First-principles data

Within PBEsol, ordered AlP0.5Sb0.5 [R3m] (at p = 6 GPa) is found to have a lowest zone-centre optic mode frequency (negative when imaginary) of 54.36 cm^-1.
Within PBEsol, LaF3 [P63/m] is found to have a calculated direct band gap of 6.655 eV. In the lab, LaF3 (P-3c1) shows a band gap of 9.7 eV.
Ag2MnV3O8 [R3m] was studied in RPBE (remark: not the ground state), where its total magnetic moment per atom equals 0.57 μB per atom.
Within HSE06@PBE, Al2CaHfO6 [Imm2] (uniaxially strained by +2.4% along [100]) is found to have a calculated band-gap energy of 6.00 eV.
AgAuPb4 [I422] was studied in PBE, where its ρ equals 11.67 g/cm³, its average nearest-neighbor distance equals 3.075 angstrom, its a equals 7.432 angstrom, its c-axis lattice parameter equals 5.840 angstrom and its average distance from the Ag site to its 10 nearest neighbors equals 3.105 angstrom.
ordered Sn0.25Ge0.75Te0.25Se0.75 [Pm] (biaxially strained by +2.4% in the (001) plane, cell otherwise fixed) was studied in HSE06@PBE, where its calculated direct band gap equals 1.235 eV.
Within LDA, AgCl2Na [P4/mmm] (remark: doubtful: it includes the strain energy of another functional's geometry) is found to have a ΔH_f of -1.24 eV atom⁻¹.
zincblende GaN (-2.4% (110) biaxial strain) was studied in PBEsol, where its strain energy per atom equals 17.23 meV per atom and its half-trace of the in-plane stress tensor (compression negative) equals -10.18 GPa.
BrNa [Pm-3m] was studied in PBE, where its calculated band-gap energy equals 2.92 eV. Experiment gives BrNa (NaCl structure, Fm-3m) a band gap of 7.5 eV.
AlMgO4Sc [R3m] (at p = 2 GPa) was studied in PET-OMAD-S (machine-learned potential), where its cell volume per atom equals 10.6 A^3/atom.
Na2O [Fm-3m] (+2.4% uniaxial strain along [111]) was studied in B3LYP, where its calculated direct band gap equals 3.641 eV.
Within PBE, cubic Cl3CsPb is found to have a calculated band-gap energy of 2.21 eV.
Within PBEsol, GeSb2Te4 [R-3m] (biaxially strained by +2.4% in the (0001) plane, cell otherwise fixed) is found to have a strain energy per atom of 11.31 meV per atom and a half-trace of the in-plane stress tensor (compression negative) of 2.476 GPa.
Within GW (G₀W₀@PBE), LaAuO2 [R-3m] (at 10 GPa) is found to have a calculated band-gap energy of 3.21 eV.
Within PET-MAD-S 1.6+D3(BJ) (machine-learned potential), AsBr4Li [R-3m] is found to have a G_VRH of 14.13 GPa, a Hill Young's modulus E_H of 37.59 GPa, an elastic stiffness constant C11 of 48.59 GPa, an elastic stiffness constant C12 of 23.36 GPa, an elastic stiffness constant C13 of 31.42 GPa and an elastic stiffness constant C33 of 74.88 GPa.
Within PBEsol, CuAu-type In0.5Ga0.5P is found to have a calculated band-gap energy of 0.91 eV. In experiments on In0.5Ga0.5P (phase not stated), the band gap is 1.83 eV (p-type layer in tandem cell).
MgAg2In [Fm-3m] (on the lattice of MgAg2Cd) was studied in PBE, where its bulk modulus K equals 77 GPa.
Within PBEsol, ordered Mg0.5Zn0.5Zr2O5 [Amm2] is found to have an average electron effective mass of 1.75 m₀.
As2Au4Ba [R-3m] was studied in revTPSS, where its density of states within about 0.2 eV of the Fermi energy equals 0.241 states/eV per atom.
Within LDA, Sc2In3Al3N8 [Cmm2] (+0.75% shear strain between [100] and [001]) is found to have a strain energy per atom of 0.191 meV per atom and a σ_shear of 0.632 GPa.
Within LDA (VWN), Zr6CN5 [C2/m] is found to have a density of states within about 0.4 eV of the Fermi energy of 0.299 states/eV per atom.
Within PBEsol+D3(BJ), Al2Se3 [R3] (remark: doubtful) is found to have a harmonic average of the effective mass of holes over crystal directions of 0.506 m₀.
Within PET-OMAD-S (machine-learned potential), PbHfO2S [P4/mmm] (at 10 GPa) is found to have a cell volume per atom of 15.9 A^3/atom.
Within PBEsol, Ge2SeSnTe2 [P3m1] (+0.75% (0001) biaxial strain) is found to have a cell volume per atom of 26.4 A^3/atom.